The complex formed by substitutional Mg on the Si site and O in an interstitial position in 4H-SiC (#186) (4H polytype, charge -1, Cs symmetry, local vibrational mode: the highest of 2, mainly a stretch of C-O) was studied in r2SCAN, where its share of the mode's kinetic energy (on a C 1.36 Å from the defect's O) equals 0.50, its share of the mode's kinetic energy (on the defect's O) equals 0.48 and its angle of the motion from the c axis (for the defect's O) equals 27 degrees.
The complex formed by substitutional O on the Se site and a W-site vacancy in 2H-WSe$_{2}$ (#194) (2H polytype, at the measured lattice, charge -1, Cs symmetry, local vibrational mode: the 4th highest of 4, mostly of atoms other than the defect's O, in a phonon gap) was studied in r2SCAN (remark: the ground state's spin is unsure), where its share of the mode's kinetic energy (on a W 1.95 Å from the defect's O) equals 0.23, its share of the mode's kinetic energy (on a W 1.96 Å from the defect's O) equals 0.22, its share of the mode's kinetic energy (on a nearby Se, the higher in share of 2 such) equals 0.10 and its share of the mode's kinetic energy (on a nearby Se, the lower in share of 2 such) equals 0.08.
Within r2SCAN, F on O's site next to interstitial H in HfO2 (Pca21) (charge -2, at a 3-fold site of O, C1 symmetry, local vibrational mode: the highest of 3) is found to have a share of the mode's kinetic energy (on the defect's H) of 0.99.
Within r2SCAN, the complex formed by substitutional Si on the In site and an O self-interstitial in bixbyite In$_{2}$O$_{3}$ (#206) (charge -1, C1 symmetry, local vibrational mode: the 3rd highest of 6 found about its light atoms, mainly a stretch of O-Si) (remark: further local modes may be missing) is found to have a share of the mode's kinetic energy (on an O 1.65 Å from the defect's Si) of 0.62, a share of the mode's kinetic energy (on the defect's Si) of 0.33, a share of the mode's kinetic energy (on an O 1.66 Å from the defect's Si) of 0.02 and an angle of the motion from a ⟨110⟩ direction (for the defect's Si) of 21 degrees.
The complex formed by substitutional Mg on the In site and H in an interstitial position in cubic InP (#216) (charge 0, C3v symmetry, local vibrational mode: the highest of 8, mainly a stretch of P-H) was studied in r2SCAN (remark: the cell may be too small), where its share of the mode's kinetic energy (on the defect's H) equals 0.97, its share of the mode's kinetic energy (on a P 1.41 Å from the defect's H) equals 0.03 and its angle of the motion from a ⟨111⟩ direction (for the defect's H) equals 1 degrees.
The complex formed by substitutional Al on the La site and substitutional Hf on the La site in hexagonal La$_{2}$O$_{3}$ (#164) (charge +1, C1 but nearly Cs symmetry, local vibrational mode: the 5th highest of 5) was studied in r2SCAN (remark: may lie within the host's longitudinal optical band), where its share of the mode's kinetic energy (on a nearby O, the higher in share of 2 such) equals 0.23, its share of the mode's kinetic energy (on a nearby O, the lower in share of 2 such) equals 0.15, its share of the mode's kinetic energy (on the defect's Al) equals 0.14, its share of the mode's kinetic energy (on an O 1.81 Å from the defect's Al, the highest in share of 3 such) equals 0.10, its share of the mode's kinetic energy (on an O 1.81 Å from the defect's Al, the 2nd highest in share of 3 such) equals 0.06 and its share of the mode's kinetic energy (on an O 1.81 Å from the defect's Al, the 3rd highest in share of 3 such) equals 0.06.
Within r2SCAN, the complex formed by B on a lattice site and Bi on a lattice site in Ge-I (at the measured lattice, charge 0, C3v symmetry, local vibrational mode: the highest of 2, 2-fold degenerate) is found to have a share of the mode's kinetic energy (on the defect's B) of 0.93, a share of the mode's kinetic energy (on a Ge 2.13 Å from the defect's B, the highest in share of 3 such) of 0.02, a share of the mode's kinetic energy (on a Ge 2.13 Å from the defect's B, the 2nd highest in share of 3 such) of 0.02 and a share of the mode's kinetic energy (on a Ge 2.13 Å from the defect's B, the 3rd highest in share of 3 such) of 0.02.
Within r2SCAN, the complex formed by substitutional Al on the Zn site and H in an interstitial position in sphalerite ZnTe (charge 0, C3v symmetry, local vibrational mode: the highest of 3, mainly a stretch of Al-H) is found to have a share of the mode's kinetic energy (on the defect's H) of 0.97, a share of the mode's kinetic energy (on the defect's Al) of 0.03 and an angle of the motion from a ⟨111⟩ direction (for the defect's H) of 0 degrees.